Calculated properties

compound; symmetry; system; functional; remark; relative energy vs. P-6m2 ordering [meV atom⁻¹]
CsCl-type LiPb; -; -; DFT-PBEsol; doubtful; -68.39
HfMo2N3 (hafnium molybdenum nitride); P-3m1, no. 164; -; RPBE; doubtful: it includes the strain energy of another functional's geometry; -13.61
Ni4SeTe3; P-3m1; P-3m1 order with 25% unlike pairs; optB86b-vdW; doubtful: it includes the strain energy of another functional's geometry; 4.260
ordered MoS0.5Se1.5; P-3m1, no. 164; P-3m1 ordered phase, 20% dissimilar pairs; MS2; doubtful: it includes the strain energy of another functional's geometry; -0.969
WMo2N3 (tungsten molybdenum nitride); P-3m1, no. 164; -; DFT-PBE; doubtful: it includes the strain energy of another functional's geometry; -1.597
NiCu intermetallic; Fdd2, no. 43; -; MACE-MPA-0 (machine-learned potential); -; 10.87
BrILa; P-3m1, no. 164; P-3m1 ordered phase, 10% dissimilar pairs; optB88-vdW; doubtful: it includes the strain energy of another functional's geometry; -1.492
Ni4Bi3Sb; P-3m1; P-3m1 order with 50% unlike pairs; DFT-PBE; doubtful: it includes the strain energy of another functional's geometry; -0.251
CoAg intermetallic; Pmmn, no. 59; -; MACE-MPA-0 (machine-learned potential); -; -37.94
MoSeTe; P63mc, no. 186; -; DFT-r2SCAN; doubtful: it includes the strain energy of another functional's geometry; -6.929
Ni4AlAs3 (nickel aluminum arsenide); P-3m1, no. 164; P-3m1 ordered phase, 12% dissimilar pairs; DFT-PBE; doubtful: it includes the strain energy of another functional's geometry; 13.96
CN3Nb4; P3m1, no. 156; P3m1 ordered phase, 25% dissimilar pairs; DFT-PBE; doubtful: it includes the strain energy of another functional's geometry; -31.66
ordered Hf0.5Zr0.5N; Pmma, no. 51; -; PBE+rVV10L; doubtful: it includes the strain energy of another functional's geometry; 3.973
VMnAlC (vanadium manganese aluminum carbide); P3m1, no. 156; P3m1 ordered phase, 17% dissimilar pairs; MACE-MPA-0 (machine-learned potential); -; -34.42
ordered Hf0.25Zr0.75N; P-3m1, no. 164; P-3m1 ordered phase, 12% dissimilar pairs; PW91; doubtful: it includes the strain energy of another functional's geometry; 0.678
WSSe; P3m1; -; PBE+D3(BJ); -; -2.244
Ni2HgSn intermetallic; P-3m1, no. 164; -; DFT-PBE; doubtful: it includes the strain energy of another functional's geometry; 24.42
ScTaInC (scandium tantalum indium carbide); P3m1, no. 156; P3m1 ordered phase, 33% dissimilar pairs; DFT-PBE; doubtful: it includes the strain energy of another functional's geometry; -3.741